Calculated properties

crystal; space group; case; method; remark; result
TiPt8; -; (100)-oriented slab, ~8 Å thick; PBEsol; -; density of states within about 0.2 eV of the Fermi level 1.225 states/eV per atom
Sc2S; P6_3/mmc, No. 194; -; HSE06; -; density of states within about 0.2 eV of the Fermi level 1.212 states/eV per atom
Fe3Pt2; -; (001)-oriented slab, ~9 Å thick ({100} of the parent cubic lattice); vdW-DF-cx+SOC; -; "density of states within about 0.2 eV of the Fermi level 0.993 states/eV per atom; largest spin moment on one atom 2.940 μB; largest orbital moment on one atom, in size 0.087 μB"
Ta2NbRu; Fm-3m, No. 225; -; LDA; -; "density of states within about 0.2 eV of the Fermi level 0.632 states/eV per atom; mean Fermi velocity 5.015 10⁵ m/s"
Ta2AlC MAX phase; P63/mmc; (10-10) surface, 8.0 Å film; PBEsol; -; density of states within about 0.2 eV of the Fermi level 0.519 states/eV per atom
ScZr2Zn6; -; (10-10) film, about 13 Å thick ({11-20} on the underlying hexagonal axes); r2SCAN; -; density of states within about 0.2 eV of the Fermi level 0.868 states/eV per atom
Ag5Al; P-3m1, No. 164; -; rev-vdW-DF2; -; density of states within about 0.2 eV of the Fermi level 0.268 states/eV per atom
Heusler ScPd2Sn (110) surface; Fm-3m, No. 225; 9.2 Å thick layer; PBEsol; -; density of states within about 0.2 eV of the Fermi level 0.638 states/eV per atom
SrLa2Cu6; P6/mmm; (10-10) surface, 12.8 Å film; BEEF-vdW; -; density of states within about 0.2 eV of the Fermi level 0.782 states/eV per atom
full-Heusler TiMn2Ge; Fm-3m; (110) surface, 6.1 Å film; r2SCAN; doubtful; "density of states within about 0.2 eV of the Fermi level 0.619 states/eV per atom; spin polarisation near the Fermi level -27.52 %; largest spin moment on one atom 2.975 μB"
Ir4CuAl5 (110) surface; P4/mmm, No. 123; 6.3 Å thick layer; r2SCAN; -; density of states within about 0.2 eV of the Fermi level 0.472 states/eV per atom
Ba3CaMg (010) surface; Cmcm, No. 63; 12.1 Å thick layer; SCAN+rVV10; -; density of states within about 0.2 eV of the Fermi level 1.513 states/eV per atom